## Ti3Bi (C2), neutral Ti interstitial, 32-atom cell
HISS results
density of states within about 0.4 eV of the Fermi level: 0.562 states/eV per atom

## HfTaGe (hafnium tantalum germanide) (I4/mmm), Pb dopant on a Ge site (Pb_Ge), 1/10 substitution
v2-sregTM results
density of states within about 0.4 eV of the Fermi level: 0.463 states/eV per atom

## Ca₅Ir₃O₁₂ (calcium iridium oxide) (P6̄2m)
r²SCAN-L results
density of states within about 0.4 eV of the Fermi level: 0.541 states/eV per atom

## Sc₄AsSb₃ (Cmmm), Se dopant on an As site (Se_As), 1/4 substitution
DFT (r2SCAN) results
density of states within about 0.4 eV of the Fermi level: 0.190 states/eV per atom

## Sc3Ni4Ge2Si2 (Immm), Cu substituting for Ni, 12.5% Cu
hybrid DFT (HSE06) results
density of states within about 0.4 eV of the Fermi level: 0.316 states/eV per atom

## AgP2VS6, neutral P-on-S antisite (site 3 of 3) in a sheet, 20-atom cell
DFT (PBEsol) results
remark: not the ground state
density of states within about 0.4 eV of the Fermi level: 0.337 states/eV per atom
spin polarisation near the Fermi level: 29.75 %
net spin moment of the cell: 2.952 μB
largest spin moment on one atom: 1.277 μB

## Ti2Ni (Fd-3m)
DFT (LDA) results
density of states within about 0.4 eV of the Fermi level: 1.512 states/eV per atom

## HfZr₆Ti₅Fe₂Se₄ (Cm)
r²SCAN+rVV10 results
density of states within about 0.4 eV of the Fermi level: 0.713 states/eV per atom
energy of mixing from Hf3Zr3FeSe2 and Zr3Ti3FeSe2 in the P31m structure: 13.70 meV/atom

## YAuSi (yttrium gold silicide) (P31m), neutral Si vacancy defect (v_Si) (next to 6 Au and 3 Y), cell size N_atoms = 27
DFT (r2SCAN) results
density of states within about 0.4 eV of the Fermi level: 0.272 states/eV per atom

## BaYPt2P2 (P-3m1)
DFT (r2SCAN) results
density of states within about 0.4 eV of the Fermi level: 0.297 states/eV per atom

## La₆ZrO₁₂ (lanthanum zirconium oxide) (R3̄), neutral interstitial O (Oᵢ), cell size N_atoms = 38
hybrid DFT (HSE06) results
density of states within about 0.4 eV of the Fermi level: 0.746 states/eV per atom

## Ta-Nb-Ir compound TaNb₁₄Ir (Cmmm)
r²SCAN+SOC results
density of states within about 0.4 eV of the Fermi level: 1.135 states/eV per atom

## Ag-Cu-In compound AgCu₃In (P1̄)
optPBE-vdW results
density of states within about 0.4 eV of the Fermi level: 0.294 states/eV per atom

## Ga₄AlN₂P₃ (R3m), Pb dopant on a Ga site (Pb_Ga) (site 3 of 4), 1/12 substitution
hybrid DFT (HSE06) results
density of states within about 0.4 eV of the Fermi level: 0.121 states/eV per atom

## CuNi₃O₄ (copper nickel oxide) (Fmmm)
DFT (LDA) results
density of states within about 0.4 eV of the Fermi level: 0.562 states/eV per atom

## HfTiTe₄ (hafnium titanium telluride) (P3̄m1), I dopant on a Te site (I_Te) (site 2 of 4), 1/24 substitution
DFT (LDA) results
density of states within about 0.4 eV of the Fermi level: 0.489 states/eV per atom

## Ta-Co-Cu compound TaCo₄Cu (F4̄3m)
DFT (PBEsol) results
density of states within about 0.4 eV of the Fermi level: 1.245 states/eV per atom
spin polarisation near the Fermi level: -44.06 %
largest spin moment on one atom: 0.764 μB

## NbRh (P4/mmm)
DFT (r2SCAN) results
density of states within about 0.4 eV of the Fermi level: 0.811 states/eV per atom

## AgSnSb (P3m1)
optB88-vdW results
density of states within about 0.4 eV of the Fermi level: 0.486 states/eV per atom

## La-Y-Pt-Cu compound La₂Y₂PtCu₃ (Pmm2)
HISS+SOC results
density of states within about 0.4 eV of the Fermi level: 0.647 states/eV per atom
energy of mixing from Y4PtCu3 and La4PtCu3 in the Pmm2 structure: 12.59 meV/atom

## Sc₂GeTe (R3m)
vdW-DF3-opt1 results
density of states within about 0.4 eV of the Fermi level: 0.367 states/eV per atom

## Sc₃RhAl₃Si₂ (scandium rhodium aluminum silicide) (P6̄2m), Zn dopant on an Al site (Zn_Al), 1/9 substitution
hybrid DFT (HSE06) results
density of states within about 0.4 eV of the Fermi level: 0.232 states/eV per atom

## Sn₅Te₆ (tin telluride) (C2/m), Sb dopant on a Sn site (Sb_Sn) (site 1 of 3), 1/15 substitution
rVV10 results
density of states within about 0.4 eV of the Fermi level: 0.498 states/eV per atom

## fcc Ir (Fm-3m), Ta substituting for Ir, 1 in 27
DFT (PBEsol) results
density of states within about 0.4 eV of the Fermi level: 0.858 states/eV per atom